Calculated properties

Formula  Case  Method  Remark  Result
amorphous Al2O3 with 7.2 OH per nm², carrying the product of O-H* + RuCpEt(CO)2 → O-RuEt(CO)2* + CpH  H2 adsorbed, 1.11 nm² periodic slab model  optB88-vdW//r²SCAN+rVV10  not checked against measurements; one patch of a glass that a learned potential made; the precursor's own reaction is doubtful; the slab has a lower form  adsorption energy for molecular (undissociated) adsorption, negative if favorable -0.08 eV
pristine TiN(100)  reaction [CH3O3S]* + Mo(CO)6 → [CH3O3S]Mo(CO)5* + CO at a full inhibitor layer of methanesulfonic acid (bound by MeSO3H → CH3SO3* + ½ H2; 5.6 per nm²), 1.78 nm² slab cell, gas phase at 10 Pa  transition-state theory on r²SCAN+rVV10  not checked against measurements; with estimated vibrations  kB T² d ln k/dT for the reaction from the adsorbed state at 250 °C 1.41 eV; log10 of the attempt frequency for reaction from the adsorbed state in s⁻¹ at 250 °C 10.6; log10 of the forward rate constant from the adsorbed state (s⁻¹) at 250 °C -3.0; log10(k_−1/s⁻¹) for the reverse step at 250 °C 9.1; decadic logarithm of the reaction probability per incident molecule at 250 °C -17.0
GaN(0001) with 75% of the surface Ga atoms bearing OH and 25% bearing H2O  reaction O-H* + Hf(NMe2)4 → O-Hf(NMe2)3* + HNMe2 (with further changes of bonds; Hf(NMe2)4 = tetrakis(dimethylamido)hafnium), 1.05 nm² periodic slab model  optB88-vdW//r²SCAN+rVV10  not checked against measurements; other bonds change too; the gaseous product is hardly bound there; the polar slab has an unscreened field; the slab has a lower form  ΔE, separated reactants → adsorbed products -2.47 eV
a-HfO2 (6.7 OH/nm²)  reaction [C2H4S2]H* + Hf(NMe2)4 → [C2H4S2]Hf(NMe2)3* + HNMe2 (Hf(NMe2)4 = tetrakis(dimethylamido)hafnium) at a full inhibitor layer of 1,2-ethanedithiol (bound by ethanedithiol + OH* → C2H5S2* + H2O; 3.3 per nm²), 1.19 nm² slab cell, gas phase at 10 Pa  transition-state theory on HSE06-D3(BJ)//r²SCAN+rVV10  not checked against measurements; one patch of a glass that a learned potential made; with estimated vibrations  kB T² d ln k/dT for the reaction from the adsorbed state at 250 °C 0.31 eV; log10 of the forward rate constant from the adsorbed state (s⁻¹) at 250 °C 10.1; log10(k_−1/s⁻¹) for the reverse step at 250 °C 7.2; decadic logarithm of the reaction probability per incident molecule at 250 °C -2.2
β-Si3N4(0001) with 6.0 Si-H and 6.0 NH per nm²  reaction Si-H* + Ru(tmm)(CO)3 → Si-Ru(CO)3(tmm·H)* (Ru(tmm)(CO)3 = tricarbonyl(trimethylenemethane)ruthenium), 1.50 nm² cell, gas at 10 Pa  transition-state theory on r²SCAN+rVV10  this method missed its lab check on sticking probabilities; from a constrained structure, not a true saddle; with estimated vibrations  log10 of the attempt frequency for reaction from the adsorbed state in s⁻¹ at 250 °C 11.3; log10 of the forward rate constant from the adsorbed state (s⁻¹) at 250 °C -7.8
bare Co(0001) slab  reaction [C4H9O3P]H* + Ru(EtCp)2 → [C4H9O3P]Ru(EtCp)* + EtCpH (Ru(EtCp)2 = bis(ethylcyclopentadienyl)ruthenium) at a full inhibitor layer of butylphosphonic acid (bound by BuPO3H2 → PC4H10O3* + ½ H2; 5.4 per nm²), 1.47 nm² slab cell, gas phase at 10 Pa  transition-state theory on r²SCAN+rVV10  not checked against measurements; from a constrained structure, not a true saddle; the final products' energy is unknown; with estimated vibrations  log10 of the site-normalised net rate (s⁻¹) at 150 °C, parallel reactions not considered -84.9; log10 of the site-normalised net rate (s⁻¹) at 250 °C, parallel reactions not considered -69.0; log10 of the site-normalised net rate (s⁻¹) at 350 °C, parallel reactions not considered -58.1
bare Cu(111) slab  reaction Al(iBu)3 → Al(iBu)2* + iBu* (Al(iBu)3 = triisobutylaluminium) at a full inhibitor layer of aniline (bound by aniline → C6H6N* + ½ H2; 5.4 per nm²), less one molecule per cell,, 1.48 nm² slab cell, gas phase at 10 Pa  transition-state theory on r²SCAN+rVV10  not checked against measurements; a surface atom is drawn up, over an unknown barrier; from a constrained structure, not a true saddle; with estimated vibrations  log10 of the attempt frequency for reaction from the adsorbed state in s⁻¹ at 250 °C 13.2; log10 of the forward rate constant from the adsorbed state (s⁻¹) at 250 °C -10.4
amorphous SiO2 with 4.1 OH per nm²  reaction O-[C3H9Si]* + Ni(dmap)2 → O-Ni(dmap)* + [C3H9Si]dmap (Ni(dmap)2 = bis(1-dimethylamino-2-propoxo)nickel) at a full inhibitor layer of (dimethylamino)trimethylsilane (bound by SiMe3(NMe2) + H* → SiC3H9* + C2H7N; 2.8 per nm²), less one molecule per cell,, 1.45 nm² cell, gas at 10 Pa  transition-state theory on optB88-vdW//r²SCAN+rVV10  not checked against measurements; one patch of a glass that a learned potential made; the slab has a lower form; with estimated vibrations  log10 of the forward rate constant from the adsorbed state (s⁻¹) at 250 °C -18.0
bare W(110)  H2O adsorbed on a full inhibitor layer of 1,3-dimethylimidazol-2-ylidene (bound by IMe → C5H7N2* + ½ H2; 3.4 per nm²), 1.48 nm² cell  transition-state theory on r²SCAN+rVV10  this method missed its lab check on layers' densities and losses  Ea(molecular desorption, 250 °C) in the Arrhenius rate law 0.31 eV; log10 of the attempt frequency for molecular desorption in s⁻¹ at 250 °C 15.0; base-10 logarithm of the rate constant for desorption of the intact molecule in s⁻¹ at 150 °C 11.3; base-10 logarithm of the rate constant for desorption of the intact molecule in s⁻¹ at 250 °C 12.0; base-10 logarithm of the rate constant for desorption of the intact molecule in s⁻¹ at 350 °C 12.5; base-10 logarithm of the rate constant for desorption of the intact molecule in s⁻¹ at 450 °C 12.8
amorphous MoO3 with 4.1 OH per nm² (a model of molybdenum's native oxide), carrying the product of O-H* + Ru(EtCp)(dmpd) → O-Ru(EtCp)* + Hdmpd  reaction Ru(EtCp)* + H2 → RuH* + EtCpH, 1.46 nm² slab cell, gas phase at 10 Pa  transition-state theory on rev-vdW-DF2//r²SCAN+rVV10  not checked against measurements; from a constrained structure, not a true saddle; one patch of a glass that a learned potential made; the precursor's own reaction is doubtful; with estimated vibrations  log10 of the site-normalised net rate (s⁻¹) at 150 °C, parallel reactions not considered -18.2; log10 of the site-normalised net rate (s⁻¹) at 250 °C, parallel reactions not considered -13.3; log10 of the site-normalised net rate (s⁻¹) at 350 °C, parallel reactions not considered -9.9; log10 of the site-normalised net rate (s⁻¹) at 450 °C, parallel reactions not considered -7.6
bare Ru(0001) slab  reaction HfCp2Me2 → C12H15Hf* + H* (by C-H scission; HfCp2Me2 = bis(cyclopentadienyl)dimethylhafnium) at a full inhibitor layer of aniline (bound by aniline → C6H6N* + ½ H2; 1.9 per nm²), less one molecule per cell,, 1.57 nm² slab cell, gas phase at 10 Pa  transition-state theory on rev-vdW-DF2//r²SCAN+rVV10  not checked against measurements; assumes that the H is carried off; with estimated vibrations  log10 of the site-normalised net rate (s⁻¹) at 150 °C, parallel reactions not considered 4.1; log10 of the site-normalised net rate (s⁻¹) at 250 °C, parallel reactions not considered 4.1; log10 of the site-normalised net rate (s⁻¹) at 350 °C, parallel reactions not considered 3.8
Si(110), with one H on each top Si atom  reaction Si-H* + Ru(tmm)(CO)3 → Si-Ru(CO)3(tmm·H)* (Ru(tmm)(CO)3 = tricarbonyl(trimethylenemethane)ruthenium), 1.25 nm² cell, gas at 10 Pa  transition-state theory on rev-vdW-DF2//r²SCAN+rVV10  this method missed its lab check on sticking probabilities; from a constrained structure, not a true saddle; the product can fall back, so it assumes a further step that takes 1 s; with estimated vibrations  log10 of the site-normalised net rate (s⁻¹) at 150 °C, parallel reactions not considered -16.0; log10 of the site-normalised net rate (s⁻¹) at 250 °C, parallel reactions not considered -15.3; log10 of the site-normalised net rate (s⁻¹) at 350 °C, parallel reactions not considered -14.9; log10 of the site-normalised net rate (s⁻¹) at 450 °C, parallel reactions not considered -14.6
bare Pt(111)  reaction [C2H3O2]* + Ru(tmm)(CO)3 → [C2H3O2]Ru(tmm)(CO)2* + CO (Ru(tmm)(CO)3 = tricarbonyl(trimethylenemethane)ruthenium) at a full inhibitor layer of acetic acid (bound by AcOH → C2H3O2* + ½ H2; 7.2 per nm²), 1.67 nm² cell  r²SCAN+rVV10  an unconfirmed saddle  TS bond length of the reacting Ru–O pair 2.72 Å; TS bond length of the reacting Ru–C pair 2.64 Å
Si0.5Ge0.5(100)-(2×1):H (1 H per dimer atom)  reaction Si3H8 → SiH(SiH3)2* + H* (opening one of the surface's Si-Ge bonds), 1.22 nm² slab cell, gas phase at 10 Pa  transition-state theory on optB88-vdW//r²SCAN+rVV10  r2SCAN+rVV10 missed its lab check on sticking probabilities; one random arrangement of the alloy; with estimated vibrations  log10 of the forward rate constant from the adsorbed state (s⁻¹) at 250 °C -4.7
disordered RuO2/Ru(0001) with 3.8 OH nm⁻², a stand-in for ruthenium's native oxide  bis(cyclopentadienyl)cobalt adsorbed, 1.57 nm² periodic slab model  transition-state theory on optB88-vdW//r²SCAN+rVV10  not checked against measurements; crowded by its periodic images; its electronic state is in doubt; one patch of a glass that a learned potential made; the adsorbed molecule is an ion  Ea(molecular desorption, 250 °C) in the Arrhenius rate law 2.20 eV; base-10 logarithm of the rate constant for desorption of the intact molecule in s⁻¹ at 150 °C -7.5; base-10 logarithm of the rate constant for desorption of the intact molecule in s⁻¹ at 250 °C -2.4; base-10 logarithm of the rate constant for desorption of the intact molecule in s⁻¹ at 350 °C 1.0; base-10 logarithm of the rate constant for desorption of the intact molecule in s⁻¹ at 450 °C 3.4
amorphous WO3 with 4.1 OH per nm² (a model of tungsten's native oxide), carrying the product of Mo(C6H6)2 → Mo(C6H6)* + C6H6  reaction Mo(C6H6)* + H2 → MoH(C6H6)* + H* (with that H on an atom that held the fragment), 1.46 nm² cell  HSE06-D3(BJ)//r²SCAN+rVV10  not checked against measurements; a higher saddle may lie on the way; a lower path may exist; a spin crossing wasn't calculated; its electronic state is in doubt; one patch of a glass that a learned potential made; the precursor's own reaction is doubtful  surface reaction barrier starting from the adsorbed state 1.11 eV; ΔE‡ relative to the separated reactants 0.99 eV
bare Mo(110) slab  reaction Si(OH)(OtBu)3 → Si(OtBu)3* + OH* (Si(OH)(OtBu)3 = tris(tert-butoxy)(hydroxy)silane) at a full inhibitor layer of aniline (bound by aniline → C6H6N* + ½ H2; 2.6 per nm²), 1.54 nm² periodic slab model  r²SCAN+rVV10  an unconfirmed saddle; the inhibitors move aside, over an unknown barrier  TS bond length of the reacting Si–O pair 2.28 Å; TS bond length of the reacting Si–Mo pair 4.71 Å; TS bond length of the reacting O–Mo pair 2.41 Å
clean C54-TiSi2(001)  reaction Hf(NMe2)4 → C8H23HfN4* + H* (by C-H scission; Hf(NMe2)4 = tetrakis(dimethylamido)hafnium) at a full inhibitor layer of butylphosphonic acid (bound by BuPO3H2 → PC4H10O3* + H*; 3.8 per nm²), less one molecule per cell,, 1.57 nm² slab cell, gas phase at 10 Pa  transition-state theory on r²SCAN+rVV10  not checked against measurements; the slab has a lower form; with estimated vibrations  log10 of the forward rate constant from the adsorbed state (s⁻¹) at 250 °C 0.5